First-principles data

| Formula | Case | Method | Remark | Result |
|---|---|---|---|---|
| the aqueous cleavage of the Si-N bond of SiF3-NHSiH3 (a cluster model of silicon nitride) by H3PO4 with H3O⁺ | 3 further explicit waters, etchant at 1 mol/L, its parts already together, associative path | r²SCAN-D4/SMD//B3LYP-D4 | this method missed its lab check | ΔG‡ of TS4 measured from the separated reactants at 25 °C (Si–N scission and H transfer) 22.9 kJ/mol; Gibbs free energy change from the separated reactants to the product complex at 25 °C -35.9 kJ/mol |
| the aqueous cleavage of the Si-O bond of SiF3-OAl(OH)2(H2O) (a cluster model of a silicate of Al) by water (helped by H3PO4) | 3 further explicit waters, etchant at 1 mol/L, associative path | PBE0-D3(BJ)/SMD//B3LYP-D4 | this method missed its lab check; includes the metal's uptake of water; the metal may hold too few waters; forms with a further bridge, which can be much lower, were left out | ΔG(isolated reactants → Si–O cleavage TS4) at 25 °C 22.6 kJ/mol; Gibbs free energy change from the separated reactants to the product complex at 25 °C -33.8 kJ/mol |
| water attack on cluster-modeled SiCN (SiF3-NHSi(CH3)3) with Si-N bond rupture in aqueous solution | pure water, 3 explicit water molecules added, via the associative pathway | ωB97M-V/C-PCM//B3LYP-D4 | this method missed its lab check; no saddle was found, so a constrained structure stands in for it | ΔG(isolated reactants → Si–N cleavage TS4) at 25 °C 9.6 kJ/mol |
| wet-etch step in which aqueous HF2⁻ breaks the Ta-O bond of the Ta2O5 cluster model TaO(OH)2-OTaO(OH)2 | microsolvated by 6 extra waters, 1 mol/L etchant, metal binds the entering ligand first | ωB97M-V/C-PCM//B3LYP-D4 | this method missed its lab check; no saddle was found, so a constrained structure stands in for it; includes the metal's uptake of water; the metal may hold too few waters; forms with a further bridge, which can be much lower, were left out | ΔG(isolated reactants → Ta–O cleavage TS4) at 25 °C -146.5 kJ/mol |